[r²SCAN] Cs2ZnP2Se6 (P-1), Al_{Zn} center, 1 in 4: total magnetic moment per cell = 1 μB, maximum local spin moment = 0.221 μB
[GGA-PBEsol] SrSnO3 (Imma), Ag substituting for Sn, 25% Ag (remark: doubtful): total magnetic moment per cell = 0.166 μB, maximum local spin moment = 0.057 μB
[rMS-RPBEl] wolframite-type scandium niobate, Gd_{Nb} center, 1 in 4: total magnetic moment per cell = 5 μB, maximum local spin moment = 6.705 μB
[LAK] Cd6S4SeTe (R3), V_{Cd}^× center (next to 4 S), 24-atom cell (remark: doubtful: the moment doesn't fit the electron count, so bands are partly filled on this k-mesh): total magnetic moment per cell = 0.692 μB, maximum local spin moment = 0.110 μB
[DFT-LDA] NiGaAlO4 (Imma), neutral Ga-on-Ni antisite, 28-atom cell (remark: not the ground state): total magnetic moment per cell = 5.042 μB, maximum local spin moment = 1.375 μB
[GGA-PBEsol] Ti3Ni4As4 (I-42m), Sn_{As} center (site 2 of 2), 1 in 12 (remark: doubtful: the moment doesn't fit the electron count, so bands are partly filled on this k-mesh): total magnetic moment per cell = 0.765 μB, maximum local spin moment = 0.113 μB
[GGA-PBEsol] ordered Sc0.625In0.375N (Amm2), V_{Sc}^× center (site 3 of 3), 32-atom cell (remark: doubtful): total magnetic moment per cell = 0.082 μB, maximum local spin moment = 0.010 μB
[GGA-PBEsol] reidite (zirconium orthosilicate), Zn_{Si} center, 1 in 8: total magnetic moment per cell = 2 μB, maximum local spin moment = 0.238 μB
[GGA-PBEsol] Zn25Fe2Se27 (Imm2), close pair: total magnetic moment per cell = 8 μB, maximum local spin moment = 3.230 μB
[r2SCAN+rVV10] Mg2Cd4S5Se (Cm), Mn_{Cd} center (site 2 of 4), 1 in 12: total magnetic moment per cell = 5 μB, maximum local spin moment = 4.391 μB
[optB88-vdW] orthorhombic AgCNS (Pnnm), Se_{Ag} center, 1 in 8: total magnetic moment per cell = 0.998 μB, maximum local spin moment = 0.262 μB
[HLE16] GaAlBP3 (P3m1), V_{P}^× center (site 1 of 6), 48-atom cell: total magnetic moment per cell = 1.004 μB, maximum local spin moment = 0.459 μB
[r²SCAN] thortveitite-type indium germanate, Mo_{In} center, 1 in 6: total magnetic moment per cell = 3 μB, maximum local spin moment = 1.939 μB
[AM05] K3HWOS4 (Pmn21), P substituting for S (site 2 of 3), 1 in 16: total magnetic moment per cell = 1 μB, maximum local spin moment = 0.344 μB
[GGA-PBEsol] zinc-blende MgSe (F-43m), Hf substituting for Mg, 1 in 27 (remark: doubtful: the moment doesn't fit the electron count, so bands are partly filled on this k-mesh): total magnetic moment per cell = 1.75 μB, maximum local spin moment = 0.696 μB
[GGA-PBEsol] strontium orthostannate (Sr2SnO4) (P42/ncm), C_{O} center (site 1 of 3), 1 in 16: total magnetic moment per cell = 2 μB, maximum local spin moment = 1.149 μB
[r2SCAN+D4] HgB4O7 (Pmn21), Ga substituting for Hg, 1 in 4: total magnetic moment per cell = 1 μB, maximum local spin moment = 0.260 μB
[r2SCAN+D3(BJ)-ATM] Ga5As3Se3 (Pmm2), Ge_{As} center (site 1 of 2), 1 in 12 (remark: doubtful: the moment doesn't fit the electron count, so bands are partly filled on this k-mesh): total magnetic moment per cell = 0.778 μB, maximum local spin moment = 0.119 μB
[HSE] SnTaO3 (C2), Ga substituting for Sn (site 2 of 2), 1 in 6 (remark: doubtful): total magnetic moment per cell = 0.250 μB, maximum local spin moment = 0.031 μB
[GGA-PBEsol] SnHfGe2O7 (C2), Ga_{Ge} center, 25% Ga (remark: doubtful): total magnetic moment per cell = 0.315 μB, maximum local spin moment = 0.066 μB
[r²SCAN] CsMgH3 (R-3m), Na substituting for Mg (site 1 of 2), 8.33% Na (remark: doubtful): total magnetic moment per cell = 0.478 μB, maximum local spin moment = 0.024 μB
[GGA-PBEsol] magnesium tantalate (MgTa2O6) (P42/mnm), H_{O} center (site 2 of 2), 1 in 24 (remark: doubtful): total magnetic moment per cell = 0.203 μB, maximum local spin moment = 0.018 μB
[r2SCAN+D4] Sr4BiBr5 (C2/m), V_{Br}^× center (site 3 of 3), 30-atom cell: total magnetic moment per cell = 1 μB, maximum local spin moment = 0.058 μB
[GGA-PBEsol] Ni2CuIn2 (P-3m1), Co_{Cu} center, 1 in 6 (remark: doubtful): total magnetic moment per cell = 2.519 μB